formula & functional & remark & log10 of the high-pressure-limit rate constant (cm³ molecule⁻¹ s⁻¹) at 100 °C & log10 of the high-pressure-limit rate constant (cm³ molecule⁻¹ s⁻¹) at 200 °C & log10 of the high-pressure-limit rate constant (cm³ molecule⁻¹ s⁻¹) at 300 °C & log10 of the high-pressure-limit rate constant (cm³ molecule⁻¹ s⁻¹) at 400 °C \\
\hline
Rh(CO)₄ + HF abstraction channel of the gas-phase F + RhH(CO)₄ reaction & transition-state theory with Eckart tunneling on CCSD(T)//ωB97X-D3(BJ) & not checked against measurements; in ωB97M-V at 300 °C it's limited by collisions, so only an upper bound; overstated, as the saddle lies below the reactants; its basis overbinds saddles with such heavy atoms, so the barrier is probably too low & -9.3 & -9.2 & -9.2 & -9.1 \\